Computed values

At the DFT (r2SCAN) level, tetragonal TlVH (P4/nmm, No. 129) shows a maximum local magnetic moment of 1.44 Bohr magnetons, a magnetisation μ0M of 0.00 T and a magnitude of the spin polarization at the Fermi level of 0.00 %. At the r2SCAN+U level, orthorhombic V2AgO5 (Pnma, No. 62) (remark: the magnetic order is undecided) shows a maximum local magnetic moment of 0.70 Bohr magnetons, a magnetisation μ0M of 0.11 T and an energy by which FM order is favored over the best competing order of 0.0 meV per magnetic atom. According to r2SCAN+rVV10, monoclinic V2AlLiS6 (C2, No. 5) has a maximum local magnetic moment of 1.10 Bohr magnetons, a magnetisation μ0M of 0.00 T and an energy by which FM order is favored over the best competing order of -16 meV per magnetic atom. According to r2SCAN+U, tetragonal VCr2O6 (P42/mnm, No. 136) has a maximum local magnetic moment of 2.09 Bohr magnetons, a magnetisation μ0M of 0.67 T, a magnitude of the spin polarization at the Fermi level of 100 % and an energy by which FM order is favored over the best competing order of 27.9 meV per magnetic atom.